Calculated properties

formula & symmetry & method & result \\
\hline
Gd4Zn3Si5 & Pmm2 & r²SCAN & minimum Zn–Si interatomic distance 2.34 Å; shortest Si–Si bond length 2.35 Å; minimum Gd–Si interatomic distance 3.08 Å \\
Ag4 Cl5 & P-1, #2 & r2SCAN+rVV10 & minimum Ag–Cl interatomic distance 2.51 Å \\